Within r2SCAN, V2NbCu3 (#123) is found to have a bulk elastic modulus of 180 GPa.

Within PBEsol, Pd2BiTe (#187) is found to have a bulk elastic modulus of 111 GPa.